Compound; Symmetry; Case; expt.; Theory; Remark; Result
CaMnN₂; P6₃/mmc; collinear AFM, moments changing sign from one (10-10) plane to the next; -; DFT-PBEsol; -; calculated band gap Eg 0.20 eV
Cs2Zn3ZrF12; R-3m; +2.4% biaxial strain in the (0001) plane; -; DFT-r2SCAN; -; "total energy per atom referenced to zero strain 5.490 meV per atom; mean biaxial stress (tension positive) 2.347 GPa"
HfZrO₄; P-4m2; -0.75% isotropic strain within the (001) plane; -; DFT-PBEsol; -; average volume per atom 10.9 Å³/atom
CaRuO3; I4/mcm; -; -; DFT-PBEsol; -; "density of states N(E) averaged over approximately EF ± 0.4 eV 0.699 states/eV per atom; near-EF spin polarization -9.33 %; largest on-site spin moment 0.241 μ_B"
InAlGa₂As₂P₂; Pm; -; -; DFT (LDA); -; calculated minimum direct band gap 0.862 eV
Mo₂SSe₂Te; P3m1; +0.5% isotropic strain within the (0001) plane; -; GW (G₀W₀@LDA); doubtful; calculated band gap Eg 0.83 eV
Sr₂SnTiO₆; Pmm2; -; -; DFT-r2SCAN; -; E_form -2.95 eV per atom
HfTiSe₂Te₂; P3m1; -1.5% isotropic strain within the (0001) plane; -; r2SCAN+D3(BJ); -; "density of states N(E) averaged over approximately EF ± 0.2 eV 0.250 states/eV per atom; total energy per atom referenced to zero strain 4.543 meV per atom; mean biaxial stress (tension positive) -1.655 GPa"
SrCaZr₂O₆; I-42m; -; -; DFT-PBEsol; -; directionally averaged hole effective mass (harmonic mean) 0.957 m₀
PbZrO₃; Amm2; +0.5% isotropic strain within the (010) plane; -; DFT (LDA); -; "total energy per atom referenced to zero strain 0.500 meV per atom; mean biaxial stress (tension positive) 1.129 GPa"
FePb2SbO6; P4/mmm; at 4 GPa; -; DFT-HSE06; -; magnetic moment per atom 0.50 μ_B/atom
Ho2O2Te; P-3m1; on the lattice of Ho2O2Se; -; DFT-PBEsol; doubtful; "density of states N(E) averaged over approximately EF ± 0.2 eV 1.031 states/eV per atom; near-EF spin polarization -89.97 %"
TiCrCo₂Sb₂; R3m; [11-20] axis strained uniaxially by +1.5%; -; vdW-DF; -; "density of states N(E) averaged over approximately EF ± 0.2 eV 0.520 states/eV per atom; near-EF spin polarization 99.72 %; largest on-site spin moment 2.474 μ_B"
Ti₂TaVSi₄; Pmmm; -; -; DFT-r2SCAN; -; "lattice parameter a 3.514 Å; b 4.393 Å; unit-cell edge length c 7.448 Å; mass per unit volume 6.354 g/cm^3; average nearest-neighbor distance 2.541 Å"
TaReSe₃Te; P3m1; -; -; rVV10; -; E_form -0.32 eV per atom
Sb₄SeTe₅; R-3m; -1.5% isotropic strain within the (001) plane; -; PBE+D3(BJ); -; average volume per atom 30.1 Å³/atom
NiIn₂SnO₆; P-6m2; +3.6% isotropic strain within the (0001) plane; -; DFT-PBEsol; -; "lattice parameter a 3.630 Å; unit-cell edge length c 11.23 Å; mass per unit volume 6.519 g/cm^3; average nearest-neighbor distance 2.011 Å; smallest first-neighbour distance of indium 2.188 Å; longest In bond length in the first coordination shell 2.455 Å"
YInN₂; P3m1; -; -; PET-OMAD-S (machine-learned potential); -; minimum optical phonon frequency ω_min at the Γ point (imaginary modes negative) 100.3 cm^-1
CdPt₃; Pm-3m; -; -; DFT-PBE; doubtful; bulk elastic modulus 191 GPa
Sr₂RuSnO₆; I4/m; +1.6% strain along [001], no Poisson relaxation; -; DFT-PBE; -; "density of states N(E) averaged over approximately EF ± 0.2 eV 0.455 states/eV per atom; near-EF spin polarization -99.26 %; largest on-site spin moment 1.416 μ_B; total energy per atom referenced to zero strain 2.697 meV per atom; uniaxial stress σ (positive in tension) 4.051 GPa"
GaAlP₂; P3m1; -; -; DFT (LDA); -; bulk elastic modulus 87 GPa
Y₂ScInN₄; Cm; under biaxial strain of +2% in the (001) plane, other dimensions fixed; -; DFT-PBEsol; doubtful; ε(0) 81.3
fluorite TiO2; Fm-3m; -; TiO2 (rutile, P42/mnm): density 4260 kg/m³ (298 K); DFT-PBEsol; -; "mass per unit volume 4.880 g/cm^3; average nearest-neighbor distance 2.067 Å; lattice parameter a 4.773 Å; average of the 8 shortest interatomic distances from the Ti site 2.067 Å"
Ti₂RuIrO₈; Cmm2; [010] axis strained uniaxially by -1%; -; DFT (LDA); -; magnetic moment per atom 0.00 μ_B/atom
TiCuSn; P63mc; +3% shear strain between [1-100] and [11-20]; -; MACE-MPA-0 (machine-learned potential); -; "total energy per atom referenced to zero strain 2.913 meV per atom; stress in shear 1.816 GPa"
Mg₃Cd₂O₅; I4/mmm; under biaxial strain of +2.4% in the (100) plane, other dimensions fixed; -; DFT-PBEsol; -; calculated band gap Eg 0.62 eV
HfTiO4; Pc; -; -; DFT-r2SCAN; -; electron band mass 1.94 m₀
BiInGa₂O₆; P-3m1; -; -; DFT (LDA); -; average volume per atom 12.3 Å³/atom
Ti₂TaVS₈; Cmm2; +0.5% isotropic strain within the (100) plane; -; DFT-PBEsol; -; magnetic moment per atom 0.10 μ_B/atom
SrH₂; Fm-3m; -; -; HSEsol; -; calculated band gap Eg 1.46 eV
antiperovskite Ca₃SnO; Pm-3m; -; -; DFT-PBEsol; -; E_form -1.69 eV per atom
O3-NaCoO₂; -; -; -; LAK; -; calculated minimum direct band gap 2.218 eV